Simulation summary

## ordered Ba₀.₅Ca₀.₅Si₂ (P6/mmm), (1+1) SL
DFT-LDA results
D(E) averaged from about 0.4 eV below to about 0.4 eV above EF: 0.470 states/eV per atom

## CaRhSi (calcium rhodium silicide) (P4/nmm)
GGA-PBEsol results
D(E) averaged from about 0.4 eV below to about 0.4 eV above EF: 0.507 states/eV per atom

## Cr-Sn compound Cr₃Sn (P6₃/mmc)
GGA-PBEsol results
D(E) averaged from about 0.4 eV below to about 0.4 eV above EF: 1.177 states/eV per atom

## NaTmS2 (R-3m)
GGA-PBEsol results
D(E) averaged from about 0.4 eV below to about 0.4 eV above EF: 1.736 states/eV per atom
spin polarisation near the Fermi level: -88.50 %
maximum local spin moment: 1.649 μ_B

## Pd5Pt5Ru2 (Pmma), 2 + 2 superlattice
GAM results
D(E) averaged from about 0.4 eV below to about 0.4 eV above EF: 1.667 states/eV per atom

## ReB (rhenium boride) (I4₁/amd)
HSE results
D(E) averaged from about 0.4 eV below to about 0.4 eV above EF: 0.374 states/eV per atom

## Gd3GaO (Pm-3m)
r²SCAN results
D(E) averaged from about 0.4 eV below to about 0.4 eV above EF: 0.603 states/eV per atom
spin polarisation near the Fermi level: 23.83 %
maximum local spin moment: 6.986 μ_B

## CrHfCN (Pmma), (2+2) SL
r²SCAN+rVV10 results
D(E) averaged from about 0.4 eV below to about 0.4 eV above EF: 0.273 states/eV per atom
spin polarisation near the Fermi level: 48.06 %
maximum local spin moment: 2.541 μ_B
atomic orbital magnetic moment (most magnetic element): -0.010 μ_B

## LaCuAu2 (Cmcm)
GGA-PBEsol results
D(E) averaged from about 0.4 eV below to about 0.4 eV above EF: 0.462 states/eV per atom

## LuScSe₄ (lutetium scandium selenide) (P4/nmm), (4+4) SL
r²SCAN results
D(E) averaged from about 0.4 eV below to about 0.4 eV above EF: 0.150 states/eV per atom

## zinc blende gallium bismide (F4̄3m)
r²SCAN results
D(E) averaged from about 0.4 eV below to about 0.4 eV above EF: 0.090 states/eV per atom

## Ti₃GeN (Cmcm)
r²SCAN+SOC results
D(E) averaged from about 0.4 eV below to about 0.4 eV above EF: 0.518 states/eV per atom

## Mo2Ni3Pt3 (R-3m), 1 + 1 superlattice
GGA-PBEsol results
D(E) averaged from about 0.4 eV below to about 0.4 eV above EF: 1.307 states/eV per atom
spin polarisation near the Fermi level: 10.56 %
G_Hill: 100.6 GPa
polycrystalline Young's modulus (Hill): 267.6 GPa
νH: 0.330
vL (polycrystal): 5.198 km s⁻¹

## Ta-Rh compound TaRh (Pmma)
GGA-PBEsol results
D(E) averaged from about 0.4 eV below to about 0.4 eV above EF: 0.912 states/eV per atom

## Ta-Mo-Rh-Cu compound TaMoRhCu₅ (Cm), (2+2) SL
GGA-PBEsol results
D(E) averaged from about 0.4 eV below to about 0.4 eV above EF: 0.784 states/eV per atom

## niobium subcarbide (P3̄m1)
optB88-vdW results
D(E) averaged from about 0.4 eV below to about 0.4 eV above EF: 0.546 states/eV per atom

## Ru₂BiSb (ruthenium bismuth antimonide) (Pmc2₁), (1+1) SL
BLYP results
D(E) averaged from about 0.4 eV below to about 0.4 eV above EF: 0.901 states/eV per atom

## WCrNi (Imma)
GGA-PBEsol results
D(E) averaged from about 0.4 eV below to about 0.4 eV above EF: 1.103 states/eV per atom

## CMo₂ (P3̄m1)
AM05 results
D(E) averaged from about 0.4 eV below to about 0.4 eV above EF: 0.512 states/eV per atom

## TiNb (P-6m2), 1 + 1 superlattice
DFT-LDA results
D(E) averaged from about 0.4 eV below to about 0.4 eV above EF: 1.340 states/eV per atom

## ordered Ta₀.₅Nb₀.₅S₂ (P3̄m1), (2+2) SL
DFT-LDA results
D(E) averaged from about 0.4 eV below to about 0.4 eV above EF: 0.684 states/eV per atom

## BaPt₂CuAgAu (Cccm), (1+1) SL
SOGGA11 results
D(E) averaged from about 0.4 eV below to about 0.4 eV above EF: 0.391 states/eV per atom

## ordered Ba₀.₅Sr₀.₅MgCoGa₂ (P4/mmm), (2+2) SL
r²SCAN results
D(E) averaged from about 0.4 eV below to about 0.4 eV above EF: 0.534 states/eV per atom

## Ir-Rh-Al compound IrRh₂Al₃ (P4/mmm)
HSE results
D(E) averaged from about 0.4 eV below to about 0.4 eV above EF: 0.197 states/eV per atom

## Pd-Pt-Au-Zn compound PdPtAuZn (P4/mmm), (1+1) SL
r²SCAN+rVV10 results
D(E) averaged from about 0.4 eV below to about 0.4 eV above EF: 0.615 states/eV per atom

## Rh-Cu compound RhCu₃ (I4/mmm)
GGA-PBEsol results
D(E) averaged from about 0.4 eV below to about 0.4 eV above EF: 0.831 states/eV per atom

## Ba₂CaIn₂Sb₄ (barium calcium indium antimonide) (C2/m)
r²SCAN results
D(E) averaged from about 0.4 eV below to about 0.4 eV above EF: 0.204 states/eV per atom

## ordered Cd₀.₅Hg₀.₅Se₀.₅S₀.₅ (P3m1), (3+3) SL
r²SCAN results
remark: doubtful: the k-mesh, or the interpolation on it, may be too coarse
D(E) averaged from about 0.4 eV below to about 0.4 eV above EF: 0.303 states/eV per atom

## ZrTaNbN (zirconium tantalum niobium nitride) (P4mm), (1+1) SL
LAK results
D(E) averaged from about 0.4 eV below to about 0.4 eV above EF: 0.690 states/eV per atom

## ordered TiSe₀.₅S₀.₅ (P6̄m2), (3+3) SL
GGA-PBEsol results
D(E) averaged from about 0.4 eV below to about 0.4 eV above EF: 0.587 states/eV per atom

## Ti-V compound Ti₄V (I4/m)
r²SCAN results
D(E) averaged from about 0.4 eV below to about 0.4 eV above EF: 1.841 states/eV per atom

## ordered Hf₂In₀.₅Ga₀.₅C (P3̄m1), (3+3) SL
r²SCAN+SOC results
D(E) averaged from about 0.4 eV below to about 0.4 eV above EF: 0.266 states/eV per atom